Computed values

| formula | symmetry | case | theory | longitudinal elastic modulus (AMSET input) [GPa] |
|---|---|---|---|---|
| NaAgSbAs | Pna2₁, #33 | temperature: 900, bands: hse06, carriers: electrons, doping: 19 | strained cells' stresses (r²SCAN) | 70 |
| Zn₁₃Sb₁₀ | C2, #5 | temperature: 600, bands: hse06, carriers: holes, doping: 19 | strained cells' stresses (r²SCAN) | 99 |
| Cu₂CdSiTeS₃ | Cm, #8 | - | strained cells' stresses (r²SCAN) | 109 |
| CdZn₃BiSb₇ | P2₁, #4 | temperature: 600, bands: hse06, carriers: electrons, doping: 19 | strained cells' stresses (r²SCAN+rVV10) | 71 |
| pyrite-type CdSe₂ | Pa-3, #205 | - | strained cells' stresses (r²SCAN+rVV10) | 91 |
| Ag₂AuSn₅P₆ | Cm, #8 | - | strained cells' stresses (r²SCAN) | 102 |
| Ba₄Zn₄Sn₁₉ | I-43m, #217 | temperature: 600, bands: hse06, carriers: holes, doping: 19 | strained cells' stresses (r²SCAN) | 76 |
| vysotskite (PdS) | P4₂/m, #84 | temperature: 600, bands: hse06, carriers: electrons, doping: 19 | strained cells' stresses (r²SCAN+rVV10) | 177 |
| InGa₄AlN₆ | Pmm2, #25 | temperature: 300, bands: hse06, carriers: holes, doping: 19 | strained cells' stresses (r²SCAN) | 322 |
| ordered Mg₀.₂₅Zn₀.₇₅Sb | P2₁, #4 | temperature: 600, bands: hse06, carriers: holes, doping: 19 | strained cells' stresses (r²SCAN+rVV10) | 92 |
| ordered Cd₀.₅Zn₀.₅As₂ | F222, #22 | temperature: 900, bands: hse06, carriers: holes, doping: 19 | strained cells' stresses (r²SCAN+rVV10) | 88 |
| Sn₃TeSe₂ | P2₁/c, #14 | temperature: 600, bands: hse06, carriers: electrons, doping: 19 | strained cells' stresses (r²SCAN+rVV10) | 51 |
| Li3Zr4Ni4In3Sn | R3m | temperature: 300, bands: hse06, carriers: electrons, doping: 19 | strained cells' stresses (r²SCAN) | 216 |
| ordered Hg₀.₂₅Cd₀.₅Zn₀.₂₅Sb | P2₁, #4 | temperature: 600, bands: hse06, carriers: holes, doping: 19 | strained cells' stresses (r²SCAN) | 77 |
| Ca₃Zn₃Sb₄ | I-43d, #220 | temperature: 300, bands: hse06, carriers: electrons, doping: 19 | strained cells' stresses (r²SCAN) | 93 |
| (Se₄S₂)(Se₆)₂ | P-1, #2 | - | strained cells' stresses (r²SCAN) | 16 |
| Ba₂ZnN₂ | I4/mmm, #139 | temperature: 600, bands: hse06, carriers: electrons, doping: 19 | strained cells' stresses (r²SCAN) | 91 |
| YScTe3Se | P-1 | temperature: 600, bands: hse06, carriers: electrons, doping: 19 | strained cells' stresses (r²SCAN) | 73 |
| antiperovskite Mg₃BiN | - | temperature: 600, bands: hse06, carriers: holes, doping: 19 | strained cells' stresses (r²SCAN+rVV10) | 167 |
| Hg₂BeTe₃ | Cc, #9 | temperature: 900, bands: hse06, carriers: electrons, doping: 19 | strained cells' stresses (r²SCAN+rVV10) | 75 |
| PbZnTe₂ | R3m, #160 | temperature: 600, bands: hse06, carriers: holes, doping: 19 | strained cells' stresses (r²SCAN+rVV10) | 61 |
| AlSb | - | - | strained cells' stresses (r²SCAN) | 99 |
| BiS₂ | C2/m, #12 | - | strained cells' stresses (r²SCAN+rVV10) | 65 |
| KTl3Cu4O4 | Cm | temperature: 300, bands: hse06, carriers: holes, doping: 19 | strained cells' stresses (r²SCAN+U) | 43 |
| Sb₂TeSe₂ | Pnma, #62 | temperature: 600, bands: hse06, carriers: electrons, doping: 19 | strained cells' stresses (r²SCAN+rVV10) | 45 |
| Y₂Sc₂Te₃Se₂S₂ | P-1, #2 | temperature: 600, bands: hse06, carriers: holes, doping: 19 | strained cells' stresses (r²SCAN) | 84 |
| alpha-GeTe | R3m | temperature: 900, bands: hse06, carriers: electrons, doping: 19 | strained cells' stresses (r²SCAN) | 63 |
| Li₂HfTiRhIrGeSi | R3m, #160 | temperature: 900, bands: hse06, carriers: holes, doping: 19 | strained cells' stresses (r²SCAN) | 271 |
| Te5S | C2 | temperature: 300, bands: hse06, carriers: holes, doping: 19 | strained cells' stresses (r²SCAN+rVV10) | 40 |
| Ag₄CdSi₂Te₇ | C2, #5 | temperature: 600, bands: hse06, carriers: holes, doping: 19 | strained cells' stresses (r²SCAN) | 63 |
| Sn2GeTe3 | Pnma | - | strained cells' stresses (r²SCAN) | 35 |
| rutile GeO2 | P42/mnm | temperature: 300, bands: hse06, carriers: electrons, doping: 19 | strained cells' stresses (r²SCAN) | 450 |